First-principles data

Compound	Space group	Theory	Volume per atom [A^3/atom]
NaSbTe₂	#227	r2SCAN+rVV10	30.9
B₂Be₃	#167	r²SCAN	7.7
CuSi₂	#64	optB86b-vdW	14.6
Cs₂I₅NaTeZr	#79	r2SCAN+rVV10	41.8
V2Be3Zn	P63/mmc	r²SCAN	10.6
Ga₂InPt₃	#191	PBEsol	18.1
Ag₂GaInSeTe₃	#1	r²SCAN	30.8
Al₁₀C₁₀Ca₄Mg	#156	r²SCAN	12.6